Computed values

transition state of the gas-phase reaction Si(CH3)2(N(CH3)2)2 + Si(OCH3)(OSiH3)3 → Si(CH3)2(OCH3)(N(CH3)2) + Si(OSiH3)3(N(CH3)2), singlet path; second reactant: a molecular model of a methoxy group; surface modeled: silica by ωB97X-D3(BJ) → length of the Si-N bond being cleaved 2.03 angstrom, Mayer bond order of the breaking Si–N bond 0.62, length of the Si-O bond being cleaved 1.84 angstrom, Mayer bond order of the breaking Si–O bond 0.70, incipient Si–O bond distance 1.89 angstrom, MBO of the forming Si–O bond 0.59
monoclinic hafnium dioxide, point defect S(O), O site, CN = 3 (Hf), d_avg = 2.08 Å, M = 0 μB (q = +4), 1 μB (q = +3), metastable at q = +3 by DFT-HSE06 (remark: it has rearranged away from the named sites; the same atoms are lower as another defect; one charge is never the lowest (negative U); such values missed their lab check) → photoluminescence linewidth at 0 K for recombination of a conduction-band electron with the defect in charge state +4 0.47 eV
TiO2(101) (anatase, clean surface), ordered monolayer of the sulfonic acid C8H18O3S (R-SO3H → RSO3* + H*, R = octyl, H* on a surface anion), surface density 5.17 molecules per nm², 2 in each cell by rev-vdW-DF2 → total number of gauche linkages in the tails 0 per cell, average number of bonds anchoring the adsorbate to the surface 1 per molecule, bond length ⟨r(O_mol–Ti_surf)⟩ 1.97 angstrom
amorphous In-Ga-Zn-O (In:Ga:Zn = 4:2:3), O atom (bonded to 1 In, 1 Ga and 1 Zn; 3.35 Å from the defect) at interstitial H (charge -1; as H on metal; nearest metals Zn at 1.6 Å, Zn at 2.0 Å, Ga at 2.5 Å, In at 3.2 Å and In at 3.2 Å) by LAK on r2SCAN geometries (remark: such values missed their lab check; a learned potential made the glass; usually not the lowest form at this charge) → ¹⁷O quadrupole coupling C_Q (eQV_zz/h) 5.46 MHz
germanium (Ge) (space group Fd-3m), sheared along [100] on (001), cell otherwise free to relax by DFT-r2SCAN (remark: not checked against measurements) → engineering shear strain at peak shear stress 23.6 %
threefold-coordinated Si atom with three Si neighbors close to the interface of Si(001) with nitrided SiO2, 1.4 Å on the silicon side of interface no. 1 by DFT-HSE06 (remark: one site in one model; one charge is only metastable; this method failed its lab check) → energy level above the valence band of silicon for a vertical change of charge state from +1 to 0 0.26 eV, relaxation energy after the vertical transition from charge +1 to 0 0.33 eV, configuration-coordinate difference ΔQ between the +1 and 0 charge states 2.6 amu^½ Å
CuAl2 (space group I4/mcm), He migration by the interstitial mechanism, at the highest saddle for diffusion along [001], He next to 4 Al and 4 Cu by DFT-r2SCAN (remark: rough, from a coarse k-mesh) → relaxation volume ΔV_rel 18.9 Å³
Hf in place of one Ni atom 0.2 Å below the Al/Ni-terminated NiAl(110) surface by r2SCAN+rVV10 on rescaled rev-vdW-DF2 geometries (remark: the same calculation in rev-vdW-DF2 missed its lab check on pure metals; run without spin, though it may be magnetic) → substitution energy of Hf for Ni relative to solid Hf and ferromagnetic bulk Ni 1.31 eV, solute segregation energy (zero at the corresponding site 4.2 Å deep, negative where this site is more stable) -1.40 eV
gas-phase reaction Al(CH3)F2 → Al(CH3)F + F by r2SCAN+rVV10//PBE0-D3(BJ) (remark: not checked against measurements) → reaction enthalpy ΔrH at T = 298 K 652.2 kJ mol⁻¹
Sc,Ta co-doped antipolar orthorhombic Pbca Hf0.5Zr0.5O2 with 3.12% Sc and 3.12% Ta on the cation sites, fully relaxed, single Hf15Zr15ScTaO64 SQS by r2SCAN+rVV10 (remark: not checked against measurements) → relative energy (polar Pca2_1 phase = 0) -16.7 meV per formula unit
Mo3Al(110) surface (space group Pm-3n), outer planes as cut: Mo2/Mo2/Al2/Mo2 at depths of 0.0/0.9/1.8/2.6 Å by RPBE//rev-vdW-DF2 (remark: not checked against measurements) → work function Φ 4.21 eV
the gas-phase ion-pair formation e⁻ + SiCl3(NCO) → SiCl3⁺ + NCO⁻ + e⁻ by PBE0-D3(BJ)//ωB97X-D3(BJ) (remark: not checked against measurements) → thermodynamic threshold (T = 0 K) 9.48 eV